At the r²SCAN level, Nb$_4$O$_{32}$PtSr$_{23}$ [Amm2] shows a maximum local moment m$_{max}$ of 0.40 μB and a volume magnetization μ$_{0M}$ of 0.02 T.

According to r²SCAN, Ga$_7$Gd$_{24}$O$_{48}$Sb [Cm] (remark: the magnetic order is undecided) has a maximum local moment m$_{max}$ of 6.86 μB, a volume magnetization μ$_{0M}$ of 0.00 T and an energy by which FM order is favored over the best competing order of -3 meV per magnetic atom.

According to r2SCAN+rVV10, Ag$_8$MnS$_8$Sn$_3$Te$_4$ [Fmm2] (remark: the magnetic order is undecided) has a maximum local moment m$_{max}$ of 3.41 μB, a volume magnetization μ$_{0M}$ of 0.06 T, an absolute spin polarisation at the Fermi level of 91 % and an energy by which FM order is favored over the best competing order of -1 meV per magnetic atom.

At the r²SCAN level, Na4CrO4 [P-1] (remark: the magnetic order is undecided) shows a maximum local moment m$_{max}$ of 1.48 μB, a volume magnetization μ$_{0M}$ of 0.00 T and an energy by which FM order is favored over the best competing order of 0.0 meV per magnetic atom.

According to r²SCAN, N$_4$Pr$_6$Zn [Cmcm] (remark: 4f moments left out; the magnetic order is undecided) has a maximum local moment m$_{max}$ of 0.08 μB, a volume magnetization μ$_{0M}$ of 0.02 T and an absolute spin polarisation at the Fermi level of 16 %.

At the r2SCAN+U level, Al$_{16}$Ni$_7$O$_{32}$Sr [C2] shows a maximum local moment m$_{max}$ of 1.68 μB, a volume magnetization μ$_{0M}$ of 0.04 T and an energy by which FM order is favored over the best competing order of -6 meV per magnetic atom.

According to r²SCAN, ThFeAl4 [Pmma] (remark: the magnetic order is undecided) has a maximum local moment m$_{max}$ of 0.79 μB, a volume magnetization μ$_{0M}$ of 0.00 T, an absolute spin polarisation at the Fermi level of 0.00 % and an energy by which FM order is favored over the best competing order of -3 meV per magnetic atom.

According to r²SCAN, W2MoMn3B4 [Amm2] (remark: the magnetic order is undecided) has a maximum local moment m$_{max}$ of 2.45 μB, a volume magnetization μ$_{0M}$ of 0.00 T, an absolute spin polarisation at the Fermi level of 0.00 % and an energy by which FM order is favored over the best competing order of -5 meV per magnetic atom.

According to r2SCAN+U+rVV10, CoMnO4 [Pmc21] has a maximum local moment m$_{max}$ of 2.67 μB, a volume magnetization μ$_{0M}$ of 0.76 T and an energy by which FM order is favored over the best competing order of 1 meV per magnetic atom.

At the r2SCAN+U level, Sr2ScWO6 [R-3] shows a maximum local moment m$_{max}$ of 0.43 μB, a volume magnetization μ$_{0M}$ of 0.00 T and an energy by which FM order is favored over the best competing order of -2 meV per magnetic atom.

According to r²SCAN, GdHg [Pm-3m] has a maximum local moment m$_{max}$ of 7.35 μB, a volume magnetization μ$_{0M}$ of 1.75 T, an absolute spin polarisation at the Fermi level of 19 % and an energy by which FM order is favored over the best competing order of 22 meV per magnetic atom.

According to r²SCAN, PbRu [P2$_1$3] (remark: the magnetic order is undecided) has a maximum local moment m$_{max}$ of 0.13 μB, a volume magnetization μ$_{0M}$ of 0.04 T and an energy by which FM order is favored over the best competing order of 0.0 meV per magnetic atom.

At the r2SCAN+U level, O$_6$ScV$_2$ [Cm] shows a maximum local moment m$_{max}$ of 0.70 μB, a volume magnetization μ$_{0M}$ of 0.00 T and an energy by which FM order is favored over the best competing order of -19 meV per magnetic atom.

At the HSE level, Ac$_3$O$_7$U [Cmcm] shows a maximum local moment m$_{max}$ of 0.87 μB and a volume magnetization μ$_{0M}$ of 0.06 T.

At the r2SCAN+rVV10 level, IrO$_{12}$Sc$_6$ [R-3] (remark: the magnetic order is undecided) shows a maximum local moment m$_{max}$ of 1.20 μB, a volume magnetization μ$_{0M}$ of 0.16 T and an energy by which FM order is favored over the best competing order of -5 meV per magnetic atom.

At the r2SCAN+U+rVV10 level, Ge$_2$MnSe$_4$ [C2/m] shows a maximum local moment m$_{max}$ of 4.45 μB, a volume magnetization μ$_{0M}$ of 0.00 T and an energy by which FM order is favored over the best competing order of -20 meV per magnetic atom.